Calculated properties

ordered Hf$_{1.5}$Ti$_{2.5}$Zn (Amm2, orthorhombic) by rMS-RPBEl (remark: doubtful: it includes the strain energy of another functional's geometry) → formation energy per atom -0.05 eV/atom
Zn$_5$Cd$_2$Te$_7$ (R3m, rhombohedral) by OFR2 (remark: doubtful: it includes the strain energy of another functional's geometry) → formation energy per atom -0.47 eV/atom
Al$_2$MgP$_2$ (P6$_3$/mmc, hexagonal) by r²SCAN → formation energy per atom -0.56 eV/atom
GaAu$_2$Ge$_2$ (Cmc2$_1$, orthorhombic) by SevenNet-l3i5 (machine-learned potential) → formation energy per atom -0.01 eV/atom
Ga$_2$Ag$_2$La (I4/mmm, tetragonal) by r²SCAN → formation energy per atom -0.47 eV/atom
75R-SiC (R3m) by optB88-vdW (remark: doubtful: it includes the strain energy of another functional's geometry) → formation energy per atom -0.30 eV/atom [measured: SiC (phase not stated): formation enthalpy -65.3 kJ/mol, or -0.338 eV/atom (298 K, marked uncertain)]
HgK$_2$Se$_2$ (C2/m, monoclinic) by GGA-PBEsol → formation energy per atom -0.82 eV/atom
Al$_3$Ru$_4$Ta (P4/mmm, tetragonal) by PET-OMAD-S (machine-learned potential) → formation energy per atom -0.69 eV/atom
Ga$_5$NPAs$_3$ (Imm2, orthorhombic) by MACE-MPA-0 (machine-learned potential) → formation energy per atom -0.25 eV/atom
AlZn$_5$Ag$_2$ (I4/mmm, tetragonal), relaxed from I4mm by WC (remark: doubtful: it includes the strain energy of another functional's geometry) → formation energy per atom -0.04 eV/atom
CuCo$_3$WTa (R3m, rhombohedral) by AM05 (remark: doubtful: it includes the strain energy of another functional's geometry) → formation energy per atom 0.01 eV/atom
Co2NiAl2 (R3m) by PET-OMat-S (machine-learned potential) → formation energy per atom -0.36 eV/atom
PtNiBa$_2$O$_6$ (P3m1, trigonal) by WC (remark: doubtful: it includes the strain energy of another functional's geometry) → formation energy per atom -1.66 eV/atom
KCsH$_2$Br$_4$ (I422, tetragonal) by r²SCAN → formation energy per atom -1.25 eV/atom
LaIBr (P2$_1$/m, monoclinic) by HSE06+D3(BJ) → formation energy per atom -2.00 eV/atom
AlCu$_3$Pt$_4$ (I4/mmm, tetragonal) by HSE (remark: doubtful: it includes the strain energy of another functional's geometry) → formation energy per atom -0.55 eV/atom
ordered Zr$_{0.375}$Hf$_{0.625}$Si (Pm, monoclinic) by r²SCAN → formation energy per atom -0.90 eV/atom
MoTiPtS$_6$ (P3m1, trigonal) by r2SCAN+rVV10 → formation energy per atom -0.92 eV/atom
B$_{13}$P$_2$ (R$\bar{3}$m, rhombohedral) by RPA@r2SCAN → formation energy per atom 0.07 eV/atom [measured: formation enthalpy -167 kJ/mol (298 K)]
WTe$_2$F (R$\bar{3}$m, rhombohedral) by r²SCAN → formation energy per atom -0.25 eV/atom
Sn$_4$Pt (P3$_1$21, trigonal) by r²SCAN → formation energy per atom -0.18 eV/atom
Li4CaBi2 (R-3m) by r²SCAN (remark: doubtful: it includes the strain energy of another functional's geometry) → formation energy per atom -0.76 eV/atom
Cd2Hg3Se5 (I-4m2) by DFT-LDA (remark: doubtful: it includes the strain energy of another functional's geometry) → formation energy per atom -0.32 eV/atom
Al$_3$TiTa$_4$ (Fmmm, orthorhombic) by LAK (remark: doubtful: it includes the strain energy of another functional's geometry) → formation energy per atom -0.21 eV/atom
Sn$_4$AgCu$_3$Zr$_2$ (C222, orthorhombic) by r²SCAN → formation energy per atom -0.01 eV/atom
Cr3Co13 (Amm2) by PET-OMat-S (machine-learned potential) → formation energy per atom 0.08 eV/atom
MgCd$_2$Se$_3$ (Immm, orthorhombic) by HSE → formation energy per atom -0.85 eV/atom
PtCe (Pm$\bar{3}$m, cubic) by GGA-PBEsol → formation energy per atom -0.84 eV/atom [measured: PtCe (Cmcm): formation enthalpy -207.6 kJ/mol (298 K, high temperature calorimetry)]
Zn$_5$CdSe$_2$Te$_4$ (P3m1, trigonal) by r²SCAN → formation energy per atom -0.61 eV/atom
AlMg$_3$Ba$_4$ (P4/mmm, tetragonal) by GGA-PBEsol → formation energy per atom -0.07 eV/atom
InGaAl3O8 (Cm) by WC (remark: doubtful: it includes the strain energy of another functional's geometry) → formation energy per atom -2.31 eV/atom
Pd$_2$Ni$_2$GeSi (P4/mmm, tetragonal) by WC (remark: doubtful: it includes the strain energy of another functional's geometry) → formation energy per atom -0.41 eV/atom